Calculated properties

We ran PBE0-D3(BJ) on the gas-phase reaction Ge(NH2)4 → Ge(NH2)3 + NH2 (remark: not checked against measurements) and found that its bond dissociation enthalpy at 298 K is 353.7 kJ/mol and its reaction entropy at 298 K and 1 bar is 180 J/(mol K). When the gas-phase reaction Ge(vinyl)4 → Ge(vinyl)3 + vinyl is calculated with CCSD(T)//PBE0-D3(BJ) (remark: not checked against measurements), the bond dissociation enthalpy at 298 K is 360.3 kJ/mol. We ran ωB97M-V//PBE0-D3(BJ) on the gas-phase reaction Ta(NtBu)(OMe)3 → Ta(NtBu)(OMe)2 + OMe (remark: not checked against measurements) and found that its bond dissociation enthalpy at 298 K is 465.3 kJ/mol, its Gibbs energy of reaction at 298 K and 1 bar is 403 kJ/mol, its Gibbs energy of reaction at 500 K and 1 bar is 360 kJ/mol and its Gibbs energy of reaction at 700 K and 1 bar is 316 kJ/mol. We ran r2SCAN-D4//PBE0-D3(BJ) on the gas-phase reaction GeMe2(OH)2 → GeMe(OH)2 + Me and found that its bond dissociation enthalpy at 298 K is 306.7 kJ/mol. We ran CCSD(T)//PBE0-D3(BJ) on the gas-phase reaction GeH2(OH2) → GeH2 + H2O (remark: not checked against measurements) and found that its bond dissociation enthalpy at 298 K is 45.8 kJ/mol. We ran ωB97M-V//PBE0-D3(BJ) on the gas-phase reaction SbMe2(OMe) → SbMe2 + OMe (remark: not checked against measurements) and found that its bond dissociation enthalpy at 298 K is 283.9 kJ/mol, its Gibbs energy of reaction at 298 K and 1 bar is 237 kJ/mol, its Gibbs energy of reaction at 500 K and 1 bar is 204 kJ/mol and its Gibbs energy of reaction at 700 K and 1 bar is 172 kJ/mol. When the gas-phase reaction Ir(iPr-fmd)3 → Ir(iPr-fmd)2 + iPr-fmd (iPr-fmd: N,N'-diisopropylformamidinato) is calculated with ωB97M(2)//PBE0-D3(BJ) (remark: not checked against measurements), the bond dissociation enthalpy at 298 K is 306.2 kJ/mol. When the gas-phase reaction Mo(C2H4)(CO)5 → Mo(C2H4)(CO)4 + CO is calculated with CCSD(T)//PBE0-D3(BJ), the bond dissociation enthalpy at 298 K is 141.3 kJ/mol. When the gas-phase reaction TiHCl3 → TiCl3 + H is calculated with CCSD(T)//PBE0-D3(BJ) (remark: not checked against measurements), the bond dissociation enthalpy at 298 K is 220.5 kJ/mol. We ran r2SCAN-D4//PBE0-D3(BJ) on the gas-phase reaction CuCp(C2H4) → CuCp + C2H4 (remark: this method missed its lab check) and found that its bond dissociation enthalpy at 298 K is 219.2 kJ/mol. We ran ωB97M-V//PBE0-D3(BJ) on the gas-phase reaction SnMe2Cl2 → SnMe2Cl + Cl and found that its bond dissociation enthalpy at 298 K is 396.3 kJ/mol, its Gibbs energy of reaction at 298 K and 1 bar is 354 kJ/mol, its Gibbs energy of reaction at 500 K and 1 bar is 325 kJ/mol and its Gibbs energy of reaction at 700 K and 1 bar is 296 kJ/mol. We ran ωB97M-V//PBE0-D3(BJ) on the gas-phase reaction LaBr → La + Br (remark: not checked against measurements; spin-contaminated; a ground state's spin is unsure; spin-orbit coupling is treated only roughly) and found that its bond dissociation enthalpy at 298 K is 429.1 kJ/mol, its Gibbs energy of reaction at 298 K and 1 bar is 403 kJ/mol, its Gibbs energy of reaction at 500 K and 1 bar is 384 kJ/mol and its Gibbs energy of reaction at 700 K and 1 bar is 365 kJ/mol. When the gas-phase reaction ScI2 → ScI + I is calculated with CCSD(T)//PBE0-D3(BJ) (remark: not checked against measurements; a ground state's spin is unsure; the program warned about an electronic state), the bond dissociation enthalpy at 298 K is 334.0 kJ/mol. We ran r2SCAN-D4//PBE0-D3(BJ) on the gas-phase reaction GaCl(OH)2 → Ga(OH)2 + Cl (remark: not checked against measurements) and found that its bond dissociation enthalpy at 298 K is 409.5 kJ/mol. When the gas-phase reaction W(OiPr)5 → W(OiPr)4 + OiPr is calculated with ωB97M(2)//PBE0-D3(BJ) (remark: not checked against measurements), the bond dissociation enthalpy at 298 K is 330.9 kJ/mol. We ran ωB97M(2)//PBE0-D3(BJ) on the gas-phase reaction ScCl3(PH3) → ScCl3 + PH3 (remark: not checked against measurements) and found that its bond dissociation enthalpy at 298 K is 91.4 kJ/mol. When the gas-phase reaction AlMeCl2(thf) → AlMeCl2 + THF (thf: tetrahydrofuran) is calculated with CCSD(T)//PBE0-D3(BJ), the bond dissociation enthalpy at 298 K is 134.3 kJ/mol. When the gas-phase reaction ZnMe(SiH3) → ZnMe + SiH3 is calculated with ωB97M-V//PBE0-D3(BJ), the bond dissociation enthalpy at 298 K is 294.0 kJ/mol, the Gibbs energy of reaction at 298 K and 1 bar is 252 kJ/mol, the Gibbs energy of reaction at 500 K and 1 bar is 222 kJ/mol and the Gibbs energy of reaction at 700 K and 1 bar is 193 kJ/mol. When the gas-phase reaction Al(tBu)Cl2 → AlCl2 + tBu is calculated with ωB97M-V//PBE0-D3(BJ) (remark: not checked against measurements), the bond dissociation enthalpy at 298 K is 301.8 kJ/mol, the Gibbs energy of reaction at 298 K and 1 bar is 250 kJ/mol, the Gibbs energy of reaction at 500 K and 1 bar is 213 kJ/mol and the Gibbs energy of reaction at 700 K and 1 bar is 177 kJ/mol. When the gas-phase reaction Sn(NMe2)3(OiPr) → Sn(NMe2)2(OiPr) + NMe2 is calculated with CCSD(T)//PBE0-D3(BJ) (remark: not checked against measurements), the bond dissociation enthalpy at 298 K is 245.9 kJ/mol. We ran r2SCAN-D4//PBE0-D3(BJ) on the gas-phase reaction MoOF4 → MoOF3 + F and found that its bond dissociation enthalpy at 298 K is 464.3 kJ/mol. When the gas-phase reaction SbH2(OSiMe3) → SbH2 + OSiMe3 is calculated with ωB97M(2)//PBE0-D3(BJ) (remark: not checked against measurements), the bond dissociation enthalpy at 298 K is 341.0 kJ/mol. We ran ωB97M-V//PBE0-D3(BJ) on the gas-phase reaction W(CO)5(PMe3) → W(CO)4(PMe3) + CO (remark: this method missed its lab check) and found that its bond dissociation enthalpy at 298 K is 188.6 kJ/mol, its Gibbs energy of reaction at 298 K and 1 bar is 143 kJ/mol, its Gibbs energy of reaction at 500 K and 1 bar is 110 kJ/mol and its Gibbs energy of reaction at 700 K and 1 bar is 79 kJ/mol. We ran ωB97M(2)//PBE0-D3(BJ) on the gas-phase reaction GaMe2(NHEt) → GaMe2 + NHEt (remark: not checked against measurements) and found that its bond dissociation enthalpy at 298 K is 369.4 kJ/mol. When the gas-phase reaction CoCp(C2H4)(CO) → CoCp(C2H4) + CO is calculated with PBE0-D3(BJ) (remark: this method missed its lab check), the bond dissociation enthalpy at 298 K is 110.5 kJ/mol and the reaction entropy at 298 K and 1 bar is 175 J/(mol K). We ran CCSD(T)//PBE0-D3(BJ) on the gas-phase reaction Sb(vinyl)3 → Sb(vinyl)2 + vinyl (remark: not checked against measurements) and found that its bond dissociation enthalpy at 298 K is 267.9 kJ/mol. We ran ωB97M(2)//PBE0-D3(BJ) on the gas-phase reaction IrBr2 → IrBr + Br (remark: not checked against measurements; spin-orbit coupling is treated only roughly) and found that its bond dissociation enthalpy at 298 K is 341.2 kJ/mol. When the gas-phase reaction Ru(EtCp)Me(CO)2 → Ru(EtCp)(CO)2 + Me is calculated with r2SCAN-D4//PBE0-D3(BJ) (remark: not checked against measurements), the bond dissociation enthalpy at 298 K is 215.9 kJ/mol. When the gas-phase reaction MgCp(NCO) → MgCp + NCO is calculated with r2SCAN-D4//PBE0-D3(BJ) (remark: not checked against measurements), the bond dissociation enthalpy at 298 K is 456.0 kJ/mol. When the gas-phase reaction Ti(NMe2)3(Me-amd) → Ti(NMe2)2(Me-amd) + NMe2 (Me-amd: N,N'-dimethylacetamidinato) is calculated with ωB97M-V//PBE0-D3(BJ) (remark: not checked against measurements), the bond dissociation enthalpy at 298 K is 250.0 kJ/mol, the Gibbs energy of reaction at 298 K and 1 bar is 188 kJ/mol, the Gibbs energy of reaction at 500 K and 1 bar is 146 kJ/mol and the Gibbs energy of reaction at 700 K and 1 bar is 104 kJ/mol. We ran r2SCAN-D4//PBE0-D3(BJ) on the gas-phase reaction AlH3(NCMe) → AlH3 + MeCN (NCMe: acetonitrile) (remark: this method missed its lab check) and found that its bond dissociation enthalpy at 298 K is 95.6 kJ/mol. We ran r2SCAN-D4//PBE0-D3(BJ) on the gas-phase reaction CoCl2(NMe3) → CoCl2 + NMe3 (remark: this method missed its lab check) and found that its bond dissociation enthalpy at 298 K is 122.2 kJ/mol.